DFT results

## CsRbO (F4̄3m, No. 216)
DFT (PBEsol) results
atomic volume: 27.3 Å³/atom